First-principles data

Task: estimate the r²SCAN result for RhAl (CsCl prototype), Σ3 (111)[1-10] symmetric tilt grain boundary, Cr on Al site (replacing Al at the most compressed boundary site, coverage of one solute atom per 0.61 nm²) (remark: not checked against measurements).
Answer: energy change on moving the solute from a substitutional site in bulk RhAl to the segregation site 0.03 eV